Computed values

Compound, Space group, System, Method, Remark, Substitution energy [eV]
HfTiS2Se2, "P3m1, trigonal", "substitutional nitrogen impurity at the sulfur site (N_S) (site 2 of 4), 1 out of 12", r²SCAN, doubtful: it includes the strain energy of another functional's geometry, 1.18